First-principles data

BaSrBiCl(110) surface (P4/mmm, no. 123), d_slab = 13.2 Å | r2SCAN meta-GGA | electron affinity 2.66 eV
ordered Sc0.5Al0.5N(101) surface (I4_1/amd, no. 141), d_slab = 7.7 Å | RPBE | calculated band gap 1.43 eV
RhNiAl2 (P4/mmm), (110) surface, 10.4 Å film | DFT-LDA | density of states within about 0.2 eV of the Fermi level 0.467 states/eV per atom
D022-TiGa3(100) surface (I4/mmm, no. 139), d_slab = 3.7 Å | r2SCAN meta-GGA (remark: doubtful: it includes the strain energy of another functional's geometry) | surface energy 1.57 J/m2
InGaAlN3(100) surface (P2_1, no. 4), d_slab = 9.8 Å | r²SCAN+D3(BJ) (remark: doubtful: it includes the strain energy of another functional's geometry) | surface energy 2.25 J/m2
Cs2PtC2 (P-3m1, no. 164), copper on the platinum site (Cu_Pt), site fraction 1/6 | LAK | largest spin moment on one atom 0.031 μB
KPt2S3 (R-3m, no. 166) | HSE06@PBE | calculated widest gap near the Fermi level 2.118 eV | calculated gap between filled and empty levels 2.118 eV
CoNiSi2 (Pmm2) | PET-OMat-S (machine-learned potential) | formation energy -0.45 eV/atom
PrYH6 (P4/mmm, no. 123) | PBEsol+U | volume 9.1 Å³/atom
ordered Sc0.5In0.5N(110) surface (P4/mmm, no. 123), d_slab = 9.1 Å | revPBE (remark: doubtful: it includes the strain energy of another functional's geometry) | surface energy 0.74 J/m2
ordered GaSe0.5S0.5, two-dimensional (2D) nanosheet | PW91 (remark: doubtful) | electron affinity 3.39 eV
rhombohedral Sb (R-3m), (0001) surface, 18.4 Å film | WC (remark: doubtful: it includes the strain energy of another functional's geometry) | surface energy 0.28 J/m2
MgSn2SSe2 (P-3m1), N substituting for S, 1 in 4 | r2SCAN meta-GGA | substitution energy 2.42 eV
GeSiN2O (P21), B substituting for Si, 25% B | HSE03 | calculated widest gap near the Fermi level 4.045 eV | calculated gap between filled and empty levels 0.076 eV | net spin moment of the cell 1 μB | largest spin moment on one atom 0.402 μB
VS2 (P-3m1) | PET-OMat-S (machine-learned potential) (remark: doubtful: it includes the strain energy of another functional's geometry) | formation energy -0.85 eV/atom
ordered MoSe0.25Te1.75 (P3m1, no. 156), neutral interstitial hydrogen atom (H_i), 36 atoms/cell | DFT-LDA (remark: doubtful) | net spin moment of the cell 0.258 μB | largest spin moment on one atom 0.056 μB